Calculated properties

Formula, Symmetry, Case, Functional, Remark, Result
AsGaInSb, "P4/nmm, tetragonal", -, LDA (VWN), doubtful, electronic density of states near the Fermi level (within about 0.4 eV) 0.386 states/eV per atom
Ta7Mo, Cmmm, -1.6% biaxial strain in the (010) plane, PBEsol, -, atomic volume 17 Å^3/atom
Mo2Ti3, "R-3m, rhombohedral", +1% biaxial strain in the (0001) plane, optB88-vdW, -, calculated band-gap energy 0.0 eV
AgCu3Ge2Se2Te4, "P1, triclinic", -, r2SCAN, -, mass density 5.904 g/cc; average nearest-neighbor distance ⟨dNN⟩ 2.490 angstrom; lattice parameter a 6.885 angstrom; cell length b 7.191 angstrom; c-axis length 7.265 angstrom; mean separation ⟨d⟩ between silver and its 4 closest neighbors 2.735 angstrom